[DFT (LDA)] Hf₀.₅Zr₀.₅O₂ (Pca2₁), εxx = εyy = -1% referred to the polar phase's (111) plane, this phase's own lowest-energy orientation, one SQS realization, Hf₁₆Zr₁₆O₆₄ (remark: not checked against measurements): ΔE vs. polar Pca21 film = 0.0 meV per formula unit
[PBEsol on HSE06 geometries] diamond cubic Si [Fd3̄m], substitutional Pd atom, charge +1, spin 1/2, about C3v symmetry, nucleus: Si with 3 Si at 2.34 Å and 1 Pd at 2.40 Å, with the most spin (remark: the isotropic part lacks core polarization): ²⁹Si isotropic hyperfine coupling constant = -64.7 MHz, A_dip(²⁹Si) (A∥ = A_iso + 2A_dip) = -27.6 MHz
[r2SCAN+rVV10] a free-standing (110) film of 6 cation layers cut from tetragonal (P42/nmc) Hf0.5Zr0.5O2, indexed on a 3.6 × 3.6 × 5.2 Å cell, Hf and Zr in alternate planes, bare (remark: not checked against measurements; it may have no barrier to the lower form; only metastable): effective coordination number (ECoN) of cation layer 1, counted from the surface (average of the two surfaces) = 4.9, effective coordination number (ECoN) of cation layer 2, counted from the surface (average of the two surfaces) = 6.3, effective coordination number (ECoN) of cation layer 3, counted from the surface (average of the two surfaces) = 6.6
[r2SCAN+rVV10] hydroxylated hexagonal-phase La₂O₃ (0001) (OH coverage = 10.0 nm⁻²), reaction O-H* + SiMe3(NMe2) → O-SiMe3* + HNMe2 (first ligand exchange), cell cross-section 1.20 nm² parallel to the surface (remark: this method missed its lab check on barriers; a higher saddle may lie on the way): Ea from the adsorbed state = 1.01 eV, transition state energy with respect to the isolated reactants = 0.22 eV, reverse barrier from the adsorbed products = 2.01 eV, effective energy barrier including the desorption step (largest climb from any state to any later state) = 1.01 eV
[transition-state theory on HSE06-D3(BJ)//r2SCAN+rVV10] otherwise H-covered Si0.5Ge0.5(001)-2×1, strained to the lattice of Si (−2.0%), reaction Ge2H6(g) → GeH3* + GeH3* (dissociative adsorption; GeH3 goes to the Si atom and GeH3 to the Ge atom) at the two atoms of one dimer (bare Si and bare Ge), 2.36 nm² cell (remark: r2SCAN+rVV10 missed its lab check on barriers; a lower path may exist; one random arrangement of the alloy): log10 of the surface reaction rate constant in s⁻¹, starting from the adsorbed state, at 800 °C = 8.6, log10 of the surface reaction rate constant in s⁻¹, starting from the adsorbed state, at 1000 °C = 9.2
[optB88-vdW//rev-vdW-DF2] reaction Ru(C2H5)Cp(CO)* → Ru(C2H5)(Cp)* + CO* on Ru(10-11) (remark: the same calculation in rev-vdW-DF2 missed its lab check; a bond is so stretched that an adsorbate may be little more than its pieces; the barrier may be far too high, as the path may not begin at the reactant's lowest pose; the path may not begin at the reactant's pose): activation energy (Ea) relative to the adsorbed reactant state = 0.74 eV
[r2SCAN with semicore states] amorphous In-Ga-Zn oxide (In:Ga:Zn = 10:1:1), In atom (bonded to 5 O at 2.07 to 2.18 Å), defect-free, quenched sample 2 (remark: such values missed their lab check, which had only other elements; a learned potential made the glass): C_Q (e²qQ/h) of ¹¹⁵In = 144 MHz
[ωB97X-D3(BJ)] gaseous Cr(CO)3⁺, sextet, cation of: tricarbonylchromium: Hirshfeld charge on Cr = 0.48 e, Hirshfeld fragment charge of each CO ligand = 0.17 e, Hirshfeld spin on Cr = 4.45, Hirshfeld spin per CO = 0.18
[HSE06-D3//r2SCAN+rVV10] BH3 adsorbed on bare monoclinic ZrO2(-111), coverage 0.75 per nm², intact (remark: not checked against measurements; counts from the monomer, though the vapour can be largely dimers): adsorption energy E_ads (negative = exothermic) = -2.54 eV
[optB86b-vdW on r2SCAN geometries] Ti2CN [I41/amd], Co on N's site, an ordered alloy (remark: not checked against measurements): solution energy of Co relative to bulk Co and N₂ = 6.10 eV
[ωB97M-V//ωB97X-D3(BJ)] gas-phase reaction HfCpCl3 + C6H5OH → Hf(OC6H5)Cl3 + CpH, second reactant: a molecular model of a phenolic hydroxyl; surface modeled: an oxidised carbon mask, or a resist (remark: not checked against measurements): ΔrH(298 K) = 23.3 kJ/mol, Gibbs free energy of reaction at 100 °C and 1 bar = 16.8 kJ/mol, Gibbs free energy of reaction at 200 °C and 1 bar = 16.0 kJ/mol, Gibbs free energy of reaction at 300 °C and 1 bar = 15.5 kJ/mol, Gibbs free energy of reaction at 400 °C and 1 bar = 15.1 kJ/mol
[rev-vdW-DF2] CH₃C(CH₃)NCH adsorbed on NiSi(111) exposing both Ni and Si atoms (remark: this method missed its lab check): energy of formation from CH₄(g), NH₃(g) and H₂(g) = 2.90 eV
[transition-state theory on rev-vdW-DF2//r2SCAN+rVV10] amorphous WO₃ with 4.1 OH/nm² (model of the native oxide on W), reaction O-[C5H13O2Si]* + Hf(NMe2)4 → O-Hf(NMe2)3* + [C5H13O2Si]NMe2 (Hf(NMe2)4 = tetrakis(dimethylamido)hafnium) at a full inhibitor layer of trimethoxy(propyl)silane (bound by Si(nPr)(OMe)3 + H* → SiC5H13O2* + CH4O; 2.0 per nm²), less one molecule per cell,, in-plane cell area 1.46 nm², pressure of the gas 10 Pa (remark: not checked against measurements; from a constrained structure, not a true saddle; one patch of a glass that a learned potential made; the separated products may be too high; with estimated vibrations): log10 of the site-normalised net rate (s⁻¹) at 150 °C, parallel reactions not considered = -16.0, log10 of the site-normalised net rate (s⁻¹) at 250 °C, parallel reactions not considered = -14.1, log10 of the site-normalised net rate (s⁻¹) at 350 °C, parallel reactions not considered = -12.7
[r2SCAN-D4//ωB97X-D3(BJ)] gas-phase dissociation Mo(EtCp)(CO) → Mo(EtCp) + CO (remark: not checked against measurements): energy required to break the bond at T = 0 K = 2.47 eV
[r2SCAN with HSE06 band edges] rhombohedral AlF₃, Sn-for-Al substitution (remark: this method missed its lab check on levels): zero-phonon line for hole capture in charge state 0 = 6.46 eV, Franck–Condon relaxation energy on hole trapping by the 0 charge state = 2.18 eV, average phonon energy for hole capture in charge state 0 = 70 meV, lower bound on the Huang–Rhys factor S for hole capture in charge state 0 = 31.1, classical hole capture barrier (q = 0) = 2.10 eV, PL band width W(300 K) for hole capture by the 0 state = 0.99 eV
[scalar-relativistic CCSD(T)] isolated Ar⁰–Ag⁰ atom pair, head-on approach along the lowest potential curve found, at the stated c.m. energy (remark: not checked against measurements): distance of closest approach r0 at E = 1 eV = 2.229 Å, distance of closest approach r0 at E = 3 eV = 1.928 Å, distance of closest approach r0 at E = 10 eV = 1.622 Å, distance of closest approach r0 at E = 30 eV = 1.347 Å, distance of closest approach r0 at E = 100 eV = 1.047 Å, distance of closest approach r0 at E = 300 eV = 0.810 Å
[CCSD(T)//ωB97X-D3(BJ)] gaseous SiH(NHMe), name: hydrido(methylamido)silicon (remark: not checked against measurements; more diffuse functions might bind the anion more; the ion is at best metastable): adiabatic electron affinity EA_ad = -0.03 eV, anion vertical electron detachment energy (VEDE) = 0.18 eV
[harmonic transition-state theory on RPBE//rev-vdW-DF2] formation of surface-bound ethylcyclopentadienyl and SiCl from adsorbed cyclo[C(CH₂CH₃)(SiCl)CHCHCHCH] on the Si termination of CoSi₂(111): log10 kf(200 °C) in s⁻¹ = 7.3, log10 kf(300 °C) in s⁻¹ = 8.6, log10 kf(400 °C) in s⁻¹ = 9.5, base-10 logarithm of the per-site reverse rate constant in s⁻¹ at 300 °C and unit coverages = 3.1
[r2SCAN+rVV10] antipolar orthorhombic (Pbca) HfO₂ doped with 3.12 cat.% Mg, charge-compensated by oxygen vacancies on 1.56% of the O sites, εxx = εyy = -2% referred to the polar phase's (111) plane, this phase's own lowest-energy orientation, one SQS realization, Hf₃₁MgO₆₃: effective coordination number of Mg = 5.8, average bond length of Mg = 2.104 Å, effective coordination number of Hf = 6.8, average bond length of Hf = 2.118 Å, effective coordination number of O = 3.4, average bond length of O = 2.116 Å
[RPBE//r2SCAN+rVV10] clean Si(001)-2×1, strained by −3.0% in its plane, reaction Sn (adatom) + Si (top layer) → Sn (top layer) + Si (adatom) (an adatom's exchange into the top layer), 2.22 nm² cell (remark: not checked against measurements): reaction energy = 0.66 eV, ΔE to the best-site product found = 0.32 eV
[rev-vdW-DF2] the reaction RuO4* → RuO3* + O* on Al-terminated RuAl(100) precovered with 2.8 CH3 per nm², 1.07 nm² cell (remark: this method missed its lab check on clean surfaces' barriers; the surface itself rearranges; the barrier may be too high, as the path starts above the reactants' lowest state): activation energy (Ea) relative to the adsorbed reactant state = 0.94 eV
[HSE06 (partly with r2SCAN force constants) + T-matrix and Boltzmann transport] wurtzite GaN, Au-for-Ga substitution, isotropic average, defect density 1e20 cm-3, +1 charge state, 3 unpaired spins, electron-phonon scattering not included (remark: the same calculation in r2SCAN missed its lab check on dopants that give free carriers; the defect's scattering is probably a little low; leaves out scattering by the defect's spin or reorientation; from a small supercell, whose images affect the defect strongly): lattice thermal conductivity κL at 200 K = 120 W/m-K, lattice thermal conductivity κL at 400 K = 72.4 W/m-K, lattice thermal conductivity κL at 600 K = 54.1 W/m-K
[r2SCAN with HSE06 band edges] c-BAs, In-for-B substitution, optimal growth conditions for doping, In at -0.78 eV and B at -0.24 eV on a chemical-potential scale where the pure elements are 0 (remark: not converged with the cell's size; the defect may not keep this charge in a larger cell; not checked against measurements): formation energy at the VBM for charge state +2 = 4.15 eV, formation energy at the VBM for charge state +1 = 3.72 eV
[HSE06 (relaxed in HSE06)] oxygen vacancy in amorphous In–Zn–O (In:Zn = 1:5), Fermi energy at EC, chemical potential set by ½O₂ (remark: a learned potential made the glass; not checked against measurements): root-mean-square deviation of the formation energy from its site average, charge +2 = 0.63 eV
[HSE06-D3(BJ)//r2SCAN+rVV10] otherwise clean silicon (001) surface with 2×1 periodicity and a single carbon atom immediately below the reaction site, reaction SiH2Cl* → SiHCl* + H* (decomposition of an adsorbed fragment; the group's H moves to a surface Si atom that is three or more bonds from its site, and its Si atom bonds to a surface Si atom that is two bonds from its site) at the two atoms of one dimer (Si-SiH2Cl and Si-Cl), cell cross-section 2.36 nm² parallel to the surface (remark: not checked against measurements; other bonds change too): reaction energy = -1.10 eV
[r2SCAN+rVV10//rev-vdW-DF2] the reaction cyclo[CH2CH2CH2CH2CHCH]* → cyclo[CH2CH2CH2CHCHCH]* + H* on N/Ti-terminated TiN(100) (remark: not checked against measurements): reaction energy at infinite separation of the adsorbed species = 0.35 eV
[rev-vdW-DF2] HfO₂(1̄11) (monoclinic, hydroxylated, terminal OH 2.3/nm², bridging OH 2.3/nm²), band of the O-H stretch of OH bonded to Hf (one mode per cell) at the reacting site before the step O-H* + SiMe3Cl → O-SiMe3* + HCl, cell covering 1.3 square nanometres (remark: such values missed their lab check in r2SCAN+rVV10): harmonic frequency ω = 3684 cm-1
[B2GP-PLYP-D3(BJ)//ωB97X-D3(BJ)] gas-phase dissociation AgCp → Ag + Cp (remark: not checked against measurements): energy required to break the bond at T = 0 K = 1.62 eV
[LAK on r2SCAN geometries] indium gallium oxide (amorphous, 2 In per 1 Ga), O atom (neighbours Ga at 1.87 Å (which has 4 O), In at 2.10 Å (3 O), In at 2.22 Å (6 O), In at 2.56 Å (6 O); 4.02 Å from the defect) at an O vacancy holding one H (charge 0; as H on metal; the missing O was bonded to 2 In and 2 Ga; nearest metals Ga at 1.9 Å, Ga at 2.1 Å, In at 2.2 Å, In at 2.6 Å and Ga at 3.4 Å) (remark: not checked against measurements; a learned potential made the glass; it may ionize in a larger cell; this form is never the stable one in HSE06): isotropic hyperfine interaction constant of the ¹⁷O nucleus = -44.9 MHz, principal ¹⁷O hyperfine coupling constant of smallest magnitude = -36.1 MHz, principal ¹⁷O HFCC (middle in magnitude) = -36.4 MHz, principal value of A(¹⁷O) with the largest magnitude = -62.2 MHz
[HSE06 on r2SCAN geometries] amorphous form of InGaZnO₄, In atom (bonded to 6 O; 4.00 Å from the defect) at an O vacancy holding one H (charge -1; as H on metal; the missing O was bonded to 2 Ga and 1 Zn; nearest metals Ga at 1.6 Å, Zn at 1.6 Å, Ga at 1.9 Å, Zn at 3.6 Å and Ga at 3.8 Å) (remark: such values missed their lab check, which had only other elements; a learned potential made the glass; metals trap two of the electrons, and in HSE06 such forms are almost never as stable as charge +1; includes a lasting rearrangement of the glass): C_Q (e²qQ/h) of ¹¹⁵In = 161 MHz
[HSE06 ΔSCF on r2SCAN geometries] w-AlN, C-for-N substitution paired with a B-for-Al substitution, charge -1, atom: B with 1 C at 1.63 Å and 3 N at 1.69 to 1.74 Å, part of the defect (remark: such values missed their lab check, which had only other elements): B 1s core-level binding energy shift relative to substitutional B on the Al site in charge state 0 = -1.45 eV
[r2SCAN-D4//ωB97X-D3(BJ)] gaseous Ti(vinyl)4, name: tetravinyltitanium (remark: not checked against measurements): IE_v = 8.64 eV, adiabatic ionization potential with rearrangement of the cation = 4.95 eV, VEA = 0.59 eV, adiabatic electron affinity EA_ad = 1.14 eV, anion vertical electron detachment energy (VEDE) = 1.44 eV